Calculated properties

Within MS-B86bl, lithium tantalum niobium oxide (Li₆TaNbO₈) [#2] (remark: doubtful: it includes the strain energy of another functional's geometry) is found to have an energy relative to the composition-weighted average of Li₃TaO₄ and Li₃NbO₄ in their C2/m forms of -0.027 meV atom⁻¹.